Formula & Functional & Te-O distance to the leaving ligand in the reactant [Å] & Total Wiberg-Mayer bond order to the leaving ligand & Relaxed force constant of the bond that breaks [N/m] & Bader charge on the leaving ligand in the reactant [e] & Electronic dissociation energy to unrelaxed fragments [kJ/mol] \\
\hline
gas-phase reaction TeMe(OtBu) → TeMe + OtBu & PBE0-D3(BJ) & 1.962 & 0.81 & 304 & -0.56 & 245 \\